PBEsol gives Cu interface diffusion at the Ir(111) ∥ α-quartz SiO2(0001) CSL interface (O-terminated) (matched at 13:4 surface cells, rotated by 13.9°, SiO2 strained by -0.4% and -0.4%) (remark: the same calculation in r2SCAN missed its lab check; an idealized interface) an energy of the substitutional Cu above the most stable state of Cu there of 0.00 eV, an energy of the pair of substitutional Cu and a vacancy on Ir sites above the most stable state of Cu there of 0.26 eV and an energy of the Cu interstitial or interstitialcy above the most stable state of Cu there of 0.27 eV.

r2SCAN gives Cu in fcc Rh: grain-boundary diffusion, Σ9 (221)[1-10] symmetric tilt (remark: this method missed its lab check) an energy of the substitutional Cu above the most stable state of Cu there of 0.00 eV, an energy of the pair of substitutional Cu and a vacancy on Rh sites above the most stable state of Cu there of 1.31 eV and an energy of the Cu interstitial or interstitialcy above the most stable state of Cu there of 0.97 eV.

RPBE gives Cu in fcc Ir: grain-boundary diffusion, Σ9 (221)[1-10] symmetric tilt (remark: the same calculation in r2SCAN missed its lab check) an energy of the substitutional Cu above the most stable state of Cu there of 0.00 eV, an energy of the pair of substitutional Cu and a vacancy on Ir sites above the most stable state of Cu there of 1.21 eV and an energy of the Cu interstitial or interstitialcy above the most stable state of Cu there of 1.24 eV.

r2SCAN predicts that interfacial diffusion of Cu at the Rh(111)/α-Al2O3(0001) coincidence interface with Al termination (matched at 3:1 surface cells, rotated by 30°, Al2O3 strained by -2.2% and -2.2%) (remark: this method missed its lab check; an idealized interface; the cell's two interfaces act on each other across the thin layer) has an energy of the substitutional Cu above the most stable state of Cu there of 0.00 eV, an energy of the pair of substitutional Cu and a vacancy on Rh sites above the most stable state of Cu there of 0.96 eV and an energy of the Cu interstitial or interstitialcy above the most stable state of Cu there of 1.80 eV.